When a neutral Sr-site vacancy in SrIn5 (F-43m) (In-rich limit, 24-atom supercell) is calculated with OFR2 (remark: doubtful: it includes the strain energy of another functional's geometry), the defect formation energy is 1.0 eV.

We ran HSE06 hybrid DFT on a neutral In-site vacancy in Ti3Ir4In (P4/mmm) (32-atom supercell, elemental reference states) (remark: doubtful: it includes the strain energy of another functional's geometry) and found that its defect formation energy is 2.1 eV.

When a neutral In antisite on the Sb site (4-fold site) in Au5Ag2In6Sb2 (P1) (30-atom supercell, elemental reference states) is calculated with HSE06 hybrid DFT (remark: doubtful: it includes the strain energy of another functional's geometry), the defect formation energy is -0.4 eV.

We ran BEEF-vdW on a neutral Ca antisite on the Zn site in Ca6ZnAl (C2/m) (32-atom supercell, elemental reference states) (remark: doubtful: it includes the strain energy of another functional's geometry) and found that its defect formation energy is 0.8 eV.

We ran r2SCAN meta-GGA on a neutral Pb antisite on the Ti site in Pb3Ti2SnO9 (Pmm2) (30-atom supercell, elemental reference states) and found that its defect formation energy is 8.0 eV.

When the neutral O interstitial in HfTaNbN3 (P3m1) (48-atom supercell, elemental reference states) is calculated with MACE-MPA-0 (machine-learned potential), the defect formation energy is 0.4 eV.

When a neutral Mo-site vacancy (14-fold site) in ZrTa5Mo6 (C2/m) (24-atom supercell, elemental reference states) is calculated with r2SCAN meta-GGA, the defect formation energy is 2.9 eV.

When a neutral Te vacancy (site 1 of 2) in Pt5S2Se6Te2 (Cm) (30-atom cell, from the pure elements) is calculated with r²SCAN+D3(BJ), the defect formation energy is 1.9 eV.

We ran HSE06+D3(BJ) on the neutral H interstitial in W2TiMoS8 (P3m1) (48-atom supercell, elemental reference states) (remark: doubtful: it includes the strain energy of another functional's geometry) and found that its defect formation energy is 0.1 eV.

When a neutral Rb-site vacancy in Rb2Cd2OSe2 (C2/m) (28-atom supercell, elemental reference states) is calculated with DFT (PBEsol), the defect formation energy is 3.2 eV.

When a neutral Ir-on-Ga antisite (11-fold site) in Ir2CoGa4 (R-3m) (28-atom cell, from the pure elements) is calculated with DFT (PBEsol), the defect formation energy is 1.6 eV.

When a neutral Si-site vacancy (10-fold site) in IrCo3Si2 (Pmc2_1) (24-atom supercell, elemental reference states) is calculated with r2SCAN meta-GGA, the defect formation energy is 2.6 eV.

When a neutral Mg-site vacancy in MgScAu2 (P6_3/mmc) (32-atom supercell, elemental reference states) is calculated with r²SCAN+SOC (remark: doubtful: it includes the strain energy of another functional's geometry), the defect formation energy is 1.9 eV.

We ran r2SCAN meta-GGA on a neutral C-site vacancy in Y6C2N (C2/m) (36-atom supercell, elemental reference states) and found that its defect formation energy is 2.0 eV.

We ran PET-OMat-S (machine-learned potential) on a neutral Cl antisite on the Br site in Cs4Cl3Br (I4/mmm) (32-atom supercell, elemental reference states) and found that its defect formation energy is -0.4 eV.

When a neutral Mn-site vacancy in MnFe2Ni (P-6m2) (36-atom supercell, elemental reference states) is calculated with DFT (PBEsol) (remark: doubtful), the defect formation energy is 2.6 eV.

When a neutral Hf antisite on the Ta site (site 2 of 5) in HfTa7C8 (P2/m) (32-atom supercell, elemental reference states) is calculated with r²SCAN+SOC (remark: doubtful: it includes the strain energy of another functional's geometry), the defect formation energy is -1.0 eV.

When a neutral Tl self-interstitial in ThTl2F6 (P-62m) (27-atom supercell, elemental reference states) is calculated with SevenNet-0 (machine-learned potential) (remark: doubtful: the cell, or its vacuum, may be too small for this result), the defect formation energy is 1.3 eV.

When a neutral Cu-site vacancy in Pd6AuCu2Sn3 (Pmmm) (24-atom supercell, elemental reference states) is calculated with PET-OMat-S (machine-learned potential), the defect formation energy is 0.4 eV.

When a neutral Ge-site vacancy in Ta2Mn3Ge (P6_3/mmc) (36-atom supercell, elemental reference states) is calculated with MACE-MPA-0 (machine-learned potential), the defect formation energy is 3.3 eV.

When a neutral Cu antisite on the Zr site in CaZrCu2 (P4/mmm) (32-atom supercell, elemental reference states) is calculated with HSE06 hybrid DFT (remark: doubtful: it includes the strain energy of another functional's geometry), the defect formation energy is 0.7 eV.

When a neutral As-on-Ag antisite in SrCaAg2As2 (P-3m1) (24-atom cell, from the pure elements) is calculated with HSE06 hybrid DFT (remark: doubtful: it includes the strain energy of another functional's geometry), the defect formation energy is 1.1 eV.

When a neutral Pt-site vacancy in La2PtZn3Ga4 (P-4m2) (40-atom supercell, elemental reference states) is calculated with DFT (PBEsol), the defect formation energy is 2.2 eV.

We ran DFT (PBEsol) on a neutral O-site vacancy (next to 2 Ru) in Ba3Ru2BiO9 (P-3m1) (30-atom supercell, elemental reference states) and found that its defect formation energy is 3.8 eV.